Within PBEsol, Al₃Mo₁₃ (Amm2) is found to have a density of states within about 0.4 eV of the Fermi level of 0.670 states/eV per atom.
FeCo₃Pt₄Ni₆ (Pm) was studied in v2-sregTM, where its density of states within about 0.4 eV of the Fermi level equals 1.067 states/eV per atom, its spin polarisation near the Fermi level equals -66.60 % and its largest spin moment on one atom equals 2.958 μB.
Within optPBE-vdW, TiRu₆Al₅ (Cmmm) is found to have a density of states within about 0.4 eV of the Fermi level of 0.766 states/eV per atom.
Li₂MgY₃S₆ (C2/m) was studied in rMS-RPBEl, where its density of states within about 0.4 eV of the Fermi level equals 0.228 states/eV per atom.